PBEsol ΔSCF on r2SCAN+rVV10 geometries predicts that an N atom (in a molecule with no bond to the surface; bonded to 2 H and C; accepting an H bond from O, donating an H bond to O) of intact adsorbed aniline on Si(100)-(2×1) with one OH and one H coadsorbed on each dimer in a non-alternating arrangement along the row (0.85 nm⁻² coverage) (remark: not checked against measurements) has a N 1s binding energy shift relative to N bonded to 2 H and C in gas-phase aniline of -0.95 eV.
HSE06+D3(BJ)//r2SCAN+rVV10 gives a Co monomer on bare GaN(101̄0) (no reaction with the surface) (remark: the same calculation in r2SCAN+rVV10 missed its lab check) an adatom adsorption energy vs. free atom, sign chosen so that positive means bound of 2.38 eV.
HSE06 ΔSCF on r2SCAN+rVV10 geometries predicts that an N atom (bonded to H and 2 Si, and to Zr of the surface; donating an H bond to O) of intact adsorbed SiMe3(NHSiMe3) on ZrO₂(1̄11) (monoclinic, hydroxylated, bridging OH at 4.5 nm⁻²) (0.75 nm⁻² coverage) (remark: not checked against measurements; a bond of the surface opens) has a core-level N 1s binding-energy shift (relative to N bonded to H and 2 Si in gaseous SiMe3(NHSiMe3)) of -0.31 eV.
r2SCAN+rVV10 predicts that the ligand transfer F* + In(CH3)3 → CH3* + InF(CH3)2, which hands CH3 to a top Zn atom (originally bonded to 4 F and 1 O) on fluorinated wurtzite ZnO(10-10), with 11.9 F per nm² (1.34 nm² cell) (remark: this method missed its lab check on barriers; a higher saddle may lie on the way; the barrier may be largely the molecule's release from another site; the surface is metastable, as it has a lower form) has an activation energy E_a, referenced to the adsorbed state of 0.34 eV, an E_TS relative to the separated reactants of -0.70 eV, a barrier for the reverse step, starting from the adsorbed products of 0.72 eV and a largest cumulative energy rise from any state to a later one on the reaction and desorption pathway of 1.67 eV.
DD-PBE0 on HSE06 geometries predicts that N(Si) in beta-Si₃N₄ (charge 0, spin 1/2, about C1 symmetry, nucleus: Si with 4 N at 1.71 to 1.79 Å, 2.8 Å from the atom with the most spin) (remark: the isotropic part lacks core polarization) has an A_iso(²⁹Si) of -16.2 MHz and an anisotropic ²⁹Si hyperfine constant b (A∥ = a + 2b) of -1.78 MHz.
ωB97M-V//ωB97X-D3(BJ) predicts that the gas-phase dissociative ionization e⁻ + InMe(hfac) → In(hfac)⁺ + CH3 + 2 e⁻ (hfac: hexafluoroacetylacetonato) (remark: not checked against measurements) has an E_th (thermochemical, 0 K) of 9.58 eV.
r2SCAN ΔSCF predicts that an O atom (neighbours Ga at 1.83 Å (which has 4 O), Zn at 1.90 Å (3 O), In at 2.08 Å (6 O); 2.93 Å from the defect) at an O vacancy (charge 0; the missing O was bonded to 2 Ga and 2 Zn; nearest metals Ga at 1.5 Å, Ga at 1.6 Å, Zn at 2.5 Å, Zn at 3.3 Å and Zn at 3.6 Å) in amorphous InGaZnO4 of low density (5.24 g/cm³) (remark: not checked against measurements; a learned potential made the glass) has a XPS chemical shift ΔE_b of the O 1s level relative to its mean in the defect-free film of -0.57 eV.
transition-state theory on PBE0-D3(BJ) gives the gas-phase reaction AlCl2(NiPr2) → AlHCl2 + iPrN=CMe2 (remark: not checked against measurements; the saddle lies below the separated products) a log10 of the high-pressure-limit unimolecular rate constant k∞ in s⁻¹ at 200 °C of -0.1, a log10 of the high-pressure-limit unimolecular rate constant k∞ in s⁻¹ at 300 °C of 2.3 and a log10 of the high-pressure-limit unimolecular rate constant k∞ in s⁻¹ at 400 °C of 4.0.
r2SCAN+rVV10 predicts that a free-standing (100) slab of tetragonal (P42/nmc) HfO₂ with 8 cation layers (indices based on a 3.6 × 3.6 × 5.2 Å unit cell, F substituted for 3 O per 37 Å² on each face, 2 F per O removed) (remark: not checked against measurements; it may have no barrier to the lower form; only metastable) has a cation interlayer distance d_1,2, counted from the higher-vacuum-level face of 1.964 Å, a cation interlayer distance d_2,3, counted from the higher-vacuum-level face of 1.736 Å, a cation interlayer distance d_3,4, counted from the higher-vacuum-level face of 1.838 Å, a cation interlayer distance d_4,5, counted from the higher-vacuum-level face of 1.758 Å, a cation interlayer distance d_5,6, counted from the higher-vacuum-level face of 1.775 Å and a cation interlayer distance d_6,7, counted from the higher-vacuum-level face of 1.941 Å.
RPBE//r2SCAN+rVV10 gives the reaction Mg(C5H5)2(g) → MgC5H5* + C5H5* (dissociative adsorption; MgC5H5 goes to the N atom and C5H5 to the In atom) at two bonded surface atoms (bare In and bare N) on clean InN(101̄0) surface (lateral cell area of 1.61 nm²) (remark: r2SCAN+rVV10 missed its lab check on barriers; a higher saddle may lie on the way; the saddle covers only a later part of the step; the saddle may be that of another motion) an activation barrier from an intermediate of 0.50 eV, a TS energy vs. separated reactants of -0.79 eV and an activation energy of the reverse reaction starting from an intermediate of 0.09 eV.
PBE0-D3(BJ)//ωB97X-D3(BJ) gives gaseous HfF4(NCMe) (name: (acetonitrile)tetrafluorohafnium) (remark: not checked against measurements) a vertical ionization energy of 12.63 eV, an IE_ad (rearranged cation structure) of 10.78 eV, an adiabatic electron affinity of 0.84 eV and a VDE of the anion of 2.91 eV.
harmonic transition-state theory on rev-vdW-DF2 predicts that the reaction chain-C6* → CCCCC* + C* on Al/Co-terminated CoAl(110) (chain-C6: a chain of bare carbon atoms) (remark: this method missed its lab check on barriers) has a decadic logarithm of the forward rate coefficient in s⁻¹ at 200 °C of -2.1, a decadic logarithm of the forward rate coefficient in s⁻¹ at 300 °C of 0.4, a decadic logarithm of the forward rate coefficient in s⁻¹ at 400 °C of 2.2 and a log10(k_rev/s⁻¹) at 300 °C, per site at unit coverages of 2.0.